Computed values

* (110)-oriented silicon in which every top surface atom carries one F atom, etch step (*Si)(*SiF)SiF2 + HF(g) → (*SiF)SiF3 + *SiH (HF breaking the Si-Si back bond; once the site has reacted with 1 F2), 1.25 nm² cell: RPBE//r2SCAN+rVV10 (remark: not checked against measurements) adsorption energy before reaction (negative if bound) 0.03 eV, reaction energy (from the separated reactants to the product) -1.95 eV
* SiO2(101) surface (α-cristobalite) bearing 4.9 OH/nm² as single silanols, reaction O-AlMe(OiPr)* + H → O-Al(OiPr)(CH2)* + H2 (hydrogen abstraction by a radical; following O-H* + AlMe2(OiPr) → O-AlMe(OiPr)* + CH4; the grafted Al is bonded to one O and one OH of the surface), 1.63 nm² cell: HSE06-D3(BJ)//r2SCAN+rVV10 (remark: not checked against measurements) adsorption energy before reaction (negative if bound) -0.03 eV, reaction energy (from the separated reactants to the separated products) -0.01 eV, reaction energy (from the separated reactants to the adsorbed products, before desorption) -0.12 eV, desorption energy of the gaseous product 0.11 eV